| Formula | Case | Theory | Remark | Indium-115 quadrupolar coupling C_Q [MHz] |
|---|---|---|---|---|
| InGaZnO4 (amorphous, low density, 5.53 g/cm³) | In atom (bonded to 5 O; to 6 O without the defect; 2.50 Å from the defect) at an O vacancy (charge 0; the missing O was bonded to 2 In, 1 Ga and 1 Zn; nearest metals Ga at 1.4 Å, Zn at 1.6 Å, In at 2.5 Å, In at 2.9 Å and Ga at 3.1 Å) | LAK on r²SCAN geometries | such values missed their lab check, which had only other elements; a learned potential made the glass | 151 |